* FeBi₂F₈ (C2/m, No. 12): DFT (PBEsol) total magnetic moment per atom 0.36 μ_B/atom
* Ti4VIr3 (I4/mmm), (100) surface, 8.7 Å film: DFT (PBEsol) total magnetic moment per atom 0.20 μ_B/atom
* MnRuNiGa (F-43m), (110) surface, 4.1 Å film: DFT (r2SCAN) total magnetic moment per atom 1.03 μ_B/atom
* Ir₃Co (I4/mmm, No. 139), (100) slab, 7.5 Å film: hybrid DFT (HSE06) total magnetic moment per atom 0.84 μ_B/atom
* Ca₂CuFeO₃Se (P4/nmm, No. 129), (100) slab, 9.5 Å film: hybrid DFT (HSE06) total magnetic moment per atom 0.62 μ_B/atom
* MnAgIn₂Se₂S₂ (Fmm2, No. 42): DFT (r2SCAN) total magnetic moment per atom 0.56 μ_B/atom
* MnFeHfSi₂ (I4̄m2, No. 119), (100) slab, 7.4 Å film: hybrid DFT (HSE06) total magnetic moment per atom 1.08 μ_B/atom
* FeCo3 (I4/mmm), (100) surface, 3.5 Å film: DFT (PBEsol) total magnetic moment per atom 2.03 μ_B/atom
* tetragonal MnRh₂Sb, (100) slab, 8.2 Å film: BLYP total magnetic moment per atom 1.09 μ_B/atom
* Co₂Rh₄Ni₅ (P1̄, No. 2): DFT (r2SCAN) (remark: doubtful) total magnetic moment per atom 1.05 μ_B/atom
* Co₈BC₃ (C2/m, No. 12): DFT (r2SCAN) total magnetic moment per atom 0.48 μ_B/atom
* NiPt, slab cut parallel to the (001) plane, about 8 Å thick, with Co for the outermost Ni: GAM total magnetic moment per atom 0.92 μ_B/atom
* Mn₃Ge (R3̄m, No. 166): PBEsol+SOC total magnetic moment per atom 1.78 μ_B/atom; vs expt.: Mn3Ge (D0_22, I4/mmm): saturation moment per atom 0.23 μB (298 K, composition Mn3.4Ge)
* Mn₃Co₄Ga (I4/mmm, No. 139), (100) slab, 7.9 Å film: DFT (r2SCAN) total magnetic moment per atom 1.96 μ_B/atom
* CrTiHfN₃ (P3m1, No. 156), (112̄0) slab, 6.1 Å film: HSE03 (remark: not the ground state; doubtful: the cells may be in different spin or electronic states, so their differences needn't come from the stated change) total magnetic moment per atom 0.35 μ_B/atom
* Ti2NbVO8 (Imm2): DFT (r2SCAN) total magnetic moment per atom 0.17 μ_B/atom
* OsO₂Cl₂ (I4/mmm, No. 139), two-dimensional (2D) nanosheet, 2 layers: DFT (LDA) (remark: doubtful) total magnetic moment per atom 0.00 μ_B/atom
* Fe8Ni (I4/mmm), (100) surface, 8.4 Å film: DFT (PBEsol) total magnetic moment per atom 2.37 μ_B/atom
* BaSrNiMoO₆ (F4̄3m, No. 216): hybrid DFT (HSE06) total magnetic moment per atom 0.20 μ_B/atom
* LuFe₄Ge₂, slab cut parallel to the (100) plane, about 10 Å thick, with Sn for the outermost Ge: DFT (PBEsol) total magnetic moment per atom 0.66 μ_B/atom
* Co₃Pt₂Al (P4/mmm, No. 123): BLYP total magnetic moment per atom 0.73 μ_B/atom
* Fe₃Al₂ (Fdd2, No. 43), (010) slab, 9.2 Å film: HISS total magnetic moment per atom 1.58 μ_B/atom
* MnFe2PdNi2 (P4/mmm): BEEF-vdW total magnetic moment per atom 1.82 μ_B/atom
* LaCo₂P₂ (P4/nmm, No. 129), (100) slab, 6.0 Å film: r2SCAN+rVV10 (remark: doubtful) total magnetic moment per atom 0.23 μ_B/atom